Calculated properties

Task: estimate the DFT (PBEsol) result for InB3Sb2As2 (space group Amm2) (-3% biaxial strain in the (001) plane).
Answer: lowest zone-center optical phonon frequency (negative if imaginary) 34.16 1/cm

Task: estimate the DFT (PBEsol) result for AuHfIrSn (space group I4̄m2).
Answer: lowest zone-center optical phonon frequency (negative if imaginary) 72.03 1/cm

Task: estimate the DFT (r2SCAN) result for InAl3PSb3 (space group R3m) (-1% uniaxial strain along [11-20]).
Answer: lowest zone-center optical phonon frequency (negative if imaginary) 41.92 1/cm

Q: What does PET-OMat-S (machine-learned potential) give for BeSeTeZn (space group R3m)?
A: The lowest zone-center optical phonon frequency (negative if imaginary) is 60.71 1/cm, the mean phonon thermal conductivity κph at a temperature of 300 K is 17.61 W/(m·K), the κL perpendicular to c at 300 K is 18.82 W/(m·K), the lattice thermal conductivity parallel to c (300 K) is 15.19 W/(m·K) and the lattice thermal conductivity (κxx + κyy + κzz)/3 at 300 K with one isotope per element is 18.99 W/(m·K).

Task: estimate the DFT-LDA result for KInO2 (space group P63/mmc) (+1% biaxial strain in the (11-20) plane).
Answer: lowest zone-center optical phonon frequency (negative if imaginary) 56.16 1/cm

Task: estimate the DFT (PBEsol) result for Na2SrPbI6 (space group R3).
Answer: lowest zone-center optical phonon frequency (negative if imaginary) 28.30 1/cm, ε∞ (isotropic average) 4.230, mean long-wavelength refractive index 2.057 and birefringence Δn (ne − no) 0.007

Task: estimate the PET-MAD-S 1.6 (machine-learned potential) result for NaAg2AlF6 (space group Fm-3m).
Answer: lowest zone-center optical phonon frequency (negative if imaginary) -132.7 1/cm

Q: What does SevenNet-l3i5 (machine-learned potential) give for F₂Lu₂OSe (space group R3̄m) (on the lattice of La2OSeF2)?
A: The lowest zone-center optical phonon frequency (negative if imaginary) is -87.54 1/cm.

Task: estimate the DFT (PBEsol) result for Cd2Sc3InO8 (space group R-3m).
Answer: lowest zone-center optical phonon frequency (negative if imaginary) 99.88 1/cm, ε∞ (isotropic average) 4.653, mean long-wavelength refractive index 2.157 and birefringence Δn (ne − no) 0.011

Task: estimate the DFT (r2SCAN) result for CsLiO₂Zn (space group I4̄m2).
Answer: lowest zone-center optical phonon frequency (negative if imaginary) 50.11 1/cm, mean phonon thermal conductivity κph at a temperature of 300 K 5.068 W/(m·K), κL perpendicular to c at 300 K 6.722 W/(m·K), lattice thermal conductivity parallel to c (300 K) 1.761 W/(m·K) and lattice thermal conductivity (κxx + κyy + κzz)/3 at 300 K with one isotope per element 5.134 W/(m·K)

Task: estimate the DFT (PBEsol) result for Zn5Al2S8 (space group I-4m2).
Answer: lowest zone-center optical phonon frequency (negative if imaginary) 63.71 1/cm, ε∞ (isotropic average) 5.781, mean phonon thermal conductivity κph at a temperature of 300 K 11.16 W/(m·K), κL perpendicular to c at 300 K 10.85 W/(m·K), lattice thermal conductivity parallel to c (300 K) 11.77 W/(m·K) and lattice thermal conductivity (κxx + κyy + κzz)/3 at 300 K with one isotope per element 11.54 W/(m·K)

Q: What does r2SCAN+rVV10 give for alpha-tin selenide (-0.8% uniaxial strain along [100])?
A: The lowest zone-center optical phonon frequency (negative if imaginary) is 35.25 1/cm.

Task: estimate the DFT (PBEsol) result for AsIn₆P₃Sb₂ (space group P3m1).
Answer: lowest zone-center optical phonon frequency (negative if imaginary) 24.51 1/cm

Q: What does DFT (PBEsol) give for HfZr2N2 (space group Immm)?
A: The lowest zone-center optical phonon frequency (negative if imaginary) is 131.8 1/cm, the λep is 0.495 and the electron mean free path (EMFP) at 300 K is 5.555 nm.

Q: What does DFT (r2SCAN) give for AgBa₂O₄Sc (space group P4/mmm)?
A: The lowest zone-center optical phonon frequency (negative if imaginary) is 78.14 1/cm.

Task: estimate the DFT (r2SCAN) result for CuNiTe (space group F4̄3m) (at 15 GPa).
Answer: lowest zone-center optical phonon frequency (negative if imaginary) 158.2 1/cm

Q: What does DFT (r2SCAN) give for Pd₂Tl₃ (space group P3̄m1) (-2.4% biaxial strain in the (10-10) plane, other dimensions held)?
A: The lowest zone-center optical phonon frequency (negative if imaginary) is 60.76 1/cm.

Task: estimate the PET-OMat-S (machine-learned potential) result for NiTa₇ (space group P4/mmm).
Answer: lowest zone-center optical phonon frequency (negative if imaginary) 95.62 1/cm

Task: estimate the DFT (r2SCAN) result for fluorite-type PtSn2 (space group Fm-3m).
Answer: lowest zone-center optical phonon frequency (negative if imaginary) 129.4 1/cm

Task: estimate the DFT (PBEsol) result for tungsten digermanide (space group I4/mmm) (+1.5% uniaxial strain along [100]).
Answer: lowest zone-center optical phonon frequency (negative if imaginary) 165.8 1/cm

Q: What does DFT (r2SCAN) give for Ba₂Bi₂O₂S₃ (space group C2/m)?
A: The lowest zone-center optical phonon frequency (negative if imaginary) is 37.79 1/cm, the ε∞ (isotropic average) is 6.802 and the mean long-wavelength refractive index is 2.608.

Task: estimate the DFT (r2SCAN) result for yttrium pentaphosphide (space group P2₁/m) (-0.8% uniaxial strain along [010]).
Answer: lowest zone-center optical phonon frequency (negative if imaginary) 105.1 1/cm

Task: estimate the SG4 result for GaHfSc₂ (space group P4/mmm).
Answer: lowest zone-center optical phonon frequency (negative if imaginary) 111.8 1/cm

Task: estimate the PET-OMat-S+D3(BJ) (machine-learned potential) result for AlRbSi (space group P6₃/mmc).
Answer: lowest zone-center optical phonon frequency (negative if imaginary) 41.99 1/cm, mean phonon thermal conductivity κph at a temperature of 300 K 8.910 W/(m·K), κL perpendicular to c at 300 K 12.14 W/(m·K), lattice thermal conductivity parallel to c (300 K) 2.446 W/(m·K) and lattice thermal conductivity (κxx + κyy + κzz)/3 at 300 K with one isotope per element 9.015 W/(m·K)